We ran PBEsol on an atomically thin sheet of MoSTe (in-plane strain ε_xx = ε_yy = +1%) (remark: doubtful) and found that its ionization potential (IP) is 4.44 eV.
We ran r2SCAN+rVV10 on the C_i^0 defect in Si5C3 (P-43m, #215) (calculated in a cell of 32 atoms) and found that its total spin moment per cell is 2 Bohr magnetons and its maximum spin magnetic moment on a single atom is 0.375 Bohr magnetons.
When a neutral Ga vacancy in InGaPSb (R3m) (under -0.75% of biaxial strain in the (0001) plane (on the ordered crystal's own axes), 28-atom cell) is calculated with revTPSS (remark: doubtful), the total spin moment per cell is 0.000 Bohr magnetons and the maximum spin magnetic moment on a single atom is 0.000 Bohr magnetons.
When the (111) face of diamond (carbon) (slab thickness 16.4 Å, H-passivated) is calculated with r²SCAN, the computed minimum direct band gap is 3.056 eV. Experimentally, bulk C (diamond, Fd-3m) has a smallest direct gap of 7.3 eV (298 K).